First-principles data

Q: What does r2SCAN give for TlThN (P4/nmm)?
A: The net magnetic moment is 0.00 μB per atom.

Task: estimate the r2SCAN result for MgPt15Si8 (No. 119).
Answer: net magnetic moment 0.00 μB per atom

Q: What does r2SCAN give for TlPrTe4 (No. 125) (remark: 4f moments left out)?
A: The net magnetic moment is 0.00 μB per atom.

Q: What does r2SCAN give for CuHg2BSe4 (No. 82)?
A: The net magnetic moment is 0.00 μB per atom.

Task: estimate the r2SCAN result for RbAuS3 (C2/c).
Answer: net magnetic moment 0.00 μB per atom

Q: What does HSE06+D3 give for stannite Ag2CdGeSe4 (I-42m)?
A: The net magnetic moment is 0.00 μB per atom.

Task: estimate the r2SCAN result for Lu8CuGe3O20 (No. 1) (remark: the magnetic order is undecided).
Answer: net magnetic moment 0.09 μB per atom

Q: What does r2SCAN give for ScPdGa (No. 62)?
A: The net magnetic moment is 0.00 μB per atom.

Q: What does HSEsol give for Pb15SnTe16 (No. 229)?
A: The net magnetic moment is 0.00 μB per atom.

Task: estimate the r2SCAN+U result for MnFeSiO4 (No. 62).
Answer: net magnetic moment 0.00 μB per atom

Q: What does r2SCANh give for Zn16Hf7ZrO32 (No. 12)?
A: The net magnetic moment is 0.00 μB per atom.

Q: What does r2SCAN give for Ca7Zr4NbO16 (No. 8) (remark: the magnetic order is undecided)?
A: The net magnetic moment is 0.00 μB per atom.